Simulation summary

| Compound | Space group | Case | Method | Result |
|---|---|---|---|---|
| SrMgAg₂Ga₂ | P3̄m1, #164 | (112̄0) slab, film thickness 9.0 Å | r2SCAN | electron work function 3.67 eV |
| YPt₃Ga₃ | R3̄, #148 | strontium-on-yttrium substitution (Sr_Y), site fraction 1/4 | PBEsol | substitution energy 1.55 eV |
| Pb4CdS3Se2 | R3m | (11-20) surface, 8.3 Å film | PBEsol | VBM depth below vacuum 4.81 eV |
| NaCdPS₄ | I4̄, #82 | (100) slab, film thickness 12.8 Å | LDA | VBM depth below vacuum 5.89 eV |